Task: estimate the GGA-PBEsol result for V3Ni [Pm-3n].
Answer: density of states within about 0.4 eV of the Fermi level 1.323 states/eV per atom

Task: estimate the r2SCAN+rVV10 result for a two-dimensional (2D) nanosheet of ReLi2Br6 [#162] (layer count 1) (remark: not the ground state).
Answer: mean distance to the nearest neighbour 2.562 Å, height between the outermost atoms 2.942 Å and lattice constant a 6.557 Å

Task: estimate the r²SCAN result for MnLiNaI4 [#82].
Answer: elastic Debye temperature 80.88 K

Measurements on HgCa (Pm-3m) find a = 3.759 Å (CsCl type).
Task: estimate the r²SCAN result for CsCl-type HgCa.
Answer: lattice constant a 3.760 Å

Q: What does vdW-DF give for P substituting for S (site 1 of 7) in Hf3ZrS7Se [P3m1] (1 in 28)?
A: The calculated widest gap near the Fermi level is 0.427 eV and the calculated gap between filled and empty levels is 0.000 eV.

Task: estimate the GGA-PBEsol result for GeCr2VSe4S2 [P1].
Answer: formation energy -0.5 eV/atom

Task: estimate the GGA-PBEsol result for a neutral vacancy on the selenium sublattice (5-fold site) in ScY3La3Se8 [#166] (30-atom cell, chemical potentials of the pure elements).
Answer: formation energy 4.4 eV

Q: What does DFT-LDA give for a two-dimensional (2D) nanosheet of BiCu [#51] (N = 2 layers) (remark: doubtful)?
A: The work function is 4.2 eV.

Q: What does HSE06+D3(BJ) give for a two-dimensional (2D) nanosheet of GaS [#12] (layer count 1)?
A: The mean electron effective mass is 0.31 m_e.

Q: What does r²SCAN give for antimony on the tellurium site in InCuSTe [#9] (site fraction 1/8)?
A: The substitution energy is 1.1 eV.

Q: What does rev-vdW-DF2 give for a neutral vacancy on the calcium sublattice in SnCuCa [#157] (27-atom cell, chemical potentials of the pure elements) (remark: doubtful: it includes the strain energy of another functional's geometry)?
A: The formation energy is 2.4 eV.

Q: What does rVV10 give for GaTaOCl4 [#5]?
A: The hole mass (harmonic mean over directions) is 0.782 m_e, the shear modulus (Hill average) is 15.27 GPa, the Young's modulus (Hill average) is 38.32 GPa and the Poisson's ratio (Hill average) is 0.255.

Q: What does GGA-PBEsol give for Sn2Mn2Cu [#13]?
A: The density of states within about 0.4 eV of the Fermi level is 0.622 states/eV per atom, the spin polarisation near the Fermi level is -4.83 % and the largest spin moment on one atom is 2.466 μB.

Q: What does r²SCAN give for nickel on the zinc site in stannite-type ZnCu2SiTe4 (site fraction 1/4) (remark: doubtful: the moment doesn't fit the electron count, so bands are partly filled on this k-mesh)?
A: The net spin moment of the cell is 1.333 μB and the largest spin moment on one atom is 0.866 μB.

Task: estimate the HSE result for MoSc2MgO6 [#146].
Answer: calculated widest gap near the Fermi level 2.406 eV, calculated gap between filled and empty levels 1.638 eV and largest spin moment on one atom 1.247 μB

Q: What does DFT-LDA give for SnRbCsI6 [#216]?
A: The calculated widest gap near the Fermi level is 1.798 eV and the calculated gap between filled and empty levels is 0.000 eV.

Q: What does MS-PBEl give for Pb5Se5S [#12] (remark: doubtful: it includes the strain energy of another functional's geometry)?
A: The formation energy is -0.3 eV/atom.

Task: estimate the r²SCAN result for a neutral yttrium-on-aluminum antisite in AlAg2Y3 [#164] (36 atoms per supercell).
Answer: density of states within about 0.4 eV of the Fermi level 0.816 states/eV per atom

Q: What does HSE give for lithium on the copper site in Al3Cu2 [#164] (site fraction 1/12) (remark: doubtful: it includes the strain energy of another functional's geometry)?
A: The substitution energy is 0.6 eV.

Q: What does MACE-MPA-0 (machine-learned potential) give for BaGa2Al4 [Cmmm] (remark: without LO-TO splitting)?
A: The highest zone-center phonon frequency is 247 cm-1.

Q: What does HSE give for iron on the magnesium site in La2MgN2 [#139] (site fraction 1/5)?
A: The substitution energy is -0.2 eV.

Q: What does HSE12s give for a (110) slab of InAuMgCa (slab thickness of about 12 Å, indexed in the ordered cell, In atoms nearest the surface replaced with Zn)?
A: The work function is 3.7 eV.

Task: estimate the GGA-PBEsol result for Mg substituting for In (site 3 of 5) in Ca3In12Sn [P4/mmm] (1 in 24).
Answer: substitution energy 0.1 eV

Task: estimate the GGA-PBEsol result for AlZnY2 [#225].
Answer: density of states within about 0.4 eV of the Fermi level 0.660 states/eV per atom

In experiments on TaN (P-6m2), a = 2.936, c = 2.885 Å (B_h).
Task: estimate the r²SCAN result for theta-TaN [P-6m2].
Answer: lattice constant a 2.941 Å and lattice constant c 2.889 Å

Task: estimate the r²SCAN result for Zn substituting for Pt (next to 6 Pt and 6 Sc) in ScPt2 [Fddd] (1 in 16).
Answer: density of states within about 0.4 eV of the Fermi level 0.257 states/eV per atom

Task: estimate the r2SCAN+rVV10 result for antimony on the cadmium site (site 1 of 2) in CdMgTe2 [#8] (site fraction 1/12) (remark: doubtful: it includes the strain energy of another functional's geometry).
Answer: substitution energy 2.5 eV

Q: What does r2SCAN+rVV10 give for a neutral vacancy on the cesium sublattice in Pb2Cs2STe2 [#12] (28-atom cell, chemical potentials of the pure elements) (remark: doubtful: it relaxed to a cell whose proportions differ from the given one's by over 8%)?
A: The formation energy is 2.6 eV.

Task: estimate the r2SCAN+D3(BJ)-ATM result for arsenic on the phosphorus site in AlPO4 [#63] (site fraction 1/8).
Answer: substitution energy 4.2 eV

Task: estimate the GGA-PBEsol result for a (010)-oriented surface of LaO2 [#38] (thickness t = 5.6 Å).
Answer: calculated smallest direct gap 2.453 eV

Task: estimate the DFT-LDA result for the (10-10) surface of VCu2 [P6/mmm] (10.7 Å film).
Answer: density of states within about 0.2 eV of the Fermi level 0.967 states/eV per atom

Task: estimate the r2SCAN+SOC result for a neutral silver-on-aluminum antisite (next to 5 Ag, 6 Al and 1 Cu) in Al5Cu2Ag3 [#8] (30-atom cell, chemical potentials of the pure elements) (remark: doubtful: it includes the strain energy of another functional's geometry).
Answer: formation energy -0.3 eV